1. BaInPtSn2 (space group No. 44): optB88-vdW density of states within about 0.2 eV of the Fermi level 0.432 states/eV per atom
2. AgHf2Pd3 (space group No. 99): HSE06 density of states within about 0.2 eV of the Fermi level 0.286 states/eV per atom
3. Al2B3N4Sb (space group Imm2): HSE06 density of states within about 0.2 eV of the Fermi level 0.064 states/eV per atom
4. AgCu3 (space group No. 65): PBEsol density of states within about 0.2 eV of the Fermi level 0.295 states/eV per atom, mean Fermi velocity 9.714 10⁵ m/s
5. VPd2 (space group Immm): r²SCAN+SOC density of states within about 0.2 eV of the Fermi level 0.812 states/eV per atom, mean Fermi velocity 4.093 10⁵ m/s
6. CSi7 (space group No. 160): HSE06 density of states within about 0.2 eV of the Fermi level 0.017 states/eV per atom
7. B2 CoGa (space group Pm-3m), +2.25% shear strain between [001] and [110]: OFR2 density of states within about 0.2 eV of the Fermi level 0.676 states/eV per atom, mean Fermi velocity 2.596 10⁵ m/s, energy relative to the unstrained cell 2.299 meV/atom, shear stress 2.875 GPa
8. GaIr2Sc (space group No. 225): r2SCAN density of states within about 0.2 eV of the Fermi level 0.095 states/eV per atom
9. In3LaTi2 (space group No. 123): rMS-RPBEl density of states within about 0.2 eV of the Fermi level 0.754 states/eV per atom, spin polarisation near the Fermi level 10.69 %, largest spin moment on one atom 0.858 μB
10. Zr3Al (space group P63/mmc): LDA density of states within about 0.2 eV of the Fermi level 0.827 states/eV per atom
11. In2La3 (space group No. 71), -1.2% (010) biaxial strain: PBEsol density of states within about 0.2 eV of the Fermi level 0.863 states/eV per atom, energy relative to the unstrained cell 1.825 meV/atom, mean in-plane stress, positive in tension -0.868 GPa
12. AlAsC2Hf4 (space group No. 187), with the lattice vectors of Hf4SnC2As: r2SCAN density of states within about 0.2 eV of the Fermi level 0.391 states/eV per atom
13. MgLaPd2 (space group R-3m): PBEsol density of states within about 0.2 eV of the Fermi level 0.476 states/eV per atom, mean Fermi velocity 5.073 10⁵ m/s, shear modulus (Hill average) 29.94 GPa, Young's modulus (Hill average) 79.42 GPa, elastic constant C11 121.0 GPa, elastic constant C12 56.17 GPa
14. CHf2N3Nb2 (space group No. 47): HSE06 density of states within about 0.2 eV of the Fermi level 0.304 states/eV per atom
15. Ag2AlCu5 (space group No. 139), with the lattice vectors of Ag2Zn5Al: HSE12s density of states within about 0.2 eV of the Fermi level 0.177 states/eV per atom
16. CdInSc2 (space group No. 225): HISS density of states within about 0.2 eV of the Fermi level 0.558 states/eV per atom, mean Fermi velocity 4.237 10⁵ m/s
17. MoAgNi2 (space group Pmm2), on the lattice of MoRuNi2: HSE06 density of states within about 0.2 eV of the Fermi level 0.650 states/eV per atom, mean Fermi velocity 3.243 10⁵ m/s
18. GeHf2 (space group No. 140), uniaxial strain ∥ [100]: +1.5%: PBEsol (remark: doubtful) density of states within about 0.2 eV of the Fermi level 0.379 states/eV per atom
19. Eu4OSb2 (space group No. 139): r2SCAN density of states within about 0.2 eV of the Fermi level 0.425 states/eV per atom, spin polarisation near the Fermi level 99.34 %, largest spin moment on one atom 6.585 μB
20. Ba2BiErO6 (space group No. 225), with the lattice vectors of Ba2ErSbO6: HSE06 (remark: doubtful: the run may have ended in a false, metastable or unconverged electronic or spin state) density of states within about 0.2 eV of the Fermi level 0.218 states/eV per atom, spin polarisation near the Fermi level -99.99 %, largest spin moment on one atom 3.119 μB
21. cubic CTi, +2% strain along [111], no Poisson relaxation: PBEsol density of states within about 0.2 eV of the Fermi level 0.153 states/eV per atom, mean Fermi velocity 5.428 10⁵ m/s, energy relative to the unstrained cell 5.849 meV/atom, uniaxial stress, positive in tension 9.507 GPa
22. CaO2Ru2S4 (space group No. 5): LDA density of states within about 0.2 eV of the Fermi level 0.606 states/eV per atom
23. C3V4 (space group No. 12): rVV10 density of states within about 0.2 eV of the Fermi level 0.580 states/eV per atom
24. PdV (space group No. 221): r²SCAN+rVV10 density of states within about 0.2 eV of the Fermi level 1.135 states/eV per atom, largest spin moment on one atom 2.187 μB
25. AgIn2Li (space group No. 225): r2SCAN density of states within about 0.2 eV of the Fermi level 0.282 states/eV per atom, mean Fermi velocity 13.11 10⁵ m/s, Drude plasma energy (mean over directions) 7.852 eV, resistivity times mean free path, ρλ (mean over directions) 10.49 10⁻¹⁶ Ω m²
26. Ag3Cd2 (space group No. 71): HSE06 density of states within about 0.2 eV of the Fermi level 0.236 states/eV per atom
27. CsCl-type CoTi: LDA density of states within about 0.2 eV of the Fermi level 1.330 states/eV per atom, mean Fermi velocity 3.248 10⁵ m/s, largest spin moment on one atom 0.000 μB
28. In3Rh2 (space group No. 164), at 16 GPa: vdW-DF-cx density of states within about 0.2 eV of the Fermi level 0.578 states/eV per atom
29. Mg2Pd2Al (space group Immm), +1% uniaxial strain along [001]: AM05 density of states within about 0.2 eV of the Fermi level 0.382 states/eV per atom
30. FeTa2V3 (space group No. 166): LDA (VWN) density of states within about 0.2 eV of the Fermi level 0.934 states/eV per atom
31. BCLa4Pd2Zn2 (space group No. 139): MS0 density of states within about 0.2 eV of the Fermi level 0.568 states/eV per atom
32. CCo2Si2Y2 (space group No. 12), at 1.5 GPa: HISS density of states within about 0.2 eV of the Fermi level 0.343 states/eV per atom